DFT results

- CsYSn4S10 (space group P-1), scheme: MBD-FI, parts: layers: HSE06+MBD-FI (on r²SCAN+rVV10's structures, with its gain from restacking) HSE06+MBD-FI exfoliation energy 12.3 meV Å⁻²
- W26S53 (space group Cm), scheme: MBD-FI, parts: layers: HSE06+MBD-FI (on r²SCAN+D4's structures) HSE06+MBD-FI exfoliation energy 14.6 meV Å⁻²
- BeTe2O3F4 (space group Pmn21, No. 31), scheme: MBD-FI, parts: layers: HSE06+MBD-FI (on r²SCAN+D3's structures) HSE06+MBD-FI exfoliation energy 57.4 meV Å⁻²